Calculated properties

Calculations on SrNpF₆ in No. 225 with HSE06 hybrid DFT yield a theoretical band-gap energy of 4.25 eV.